{"formula": "CeIrSi (cerium iridium silicide)", "sg": "Pnma, No. 62", "case": "temperature: 1200", "xc": "PET-OMat", "mean linear thermal expansion from 300 K to 1200 K in dynamics under a universal potential [10⁻⁶/K]": 13.5, "largest less least expansion among the cell's axes, from 300 K to 1200 K, in dynamics under a universal potential [10⁻⁶/K]": 15.8}
{"formula": "Cu4NiO5 (copper nickel oxide)", "sg": "Pmmn, No. 59", "case": "temperature: 1200", "xc": "PET-OMat, by classical dynamics", "mean linear thermal expansion from 300 K to 1200 K in dynamics under a universal potential [10⁻⁶/K]": 12.2}